Computed values

compound	system	theory	remark	O 1s binding energy shift in the initial-state approximation, relative to the O mean in the pristine film [eV]	O 1s binding energy shift in the initial-state approximation, relative to the same atom without the defect [eV]
a-InGaZnO4 (low density, 5.24 g/cc)	O atom (bonded to 1 In and 2 Zn; 3.86 Å from the defect) at an O vacancy holding one H (charge +1; as H on metal; the missing O was bonded to 1 In, 1 Ga and 1 Zn; nearest metals In at 2.1 Å, Zn at 2.4 Å, Ga at 3.3 Å, In at 3.5 Å and Zn at 3.7 Å)	DFT-r2SCAN	not checked against measurements; a learned potential made the glass; includes a lasting rearrangement of the glass; without the cell's charged background, about 0.2 eV higher per unit of positive charge; with the core hole its sign may differ	-0.62	-0.05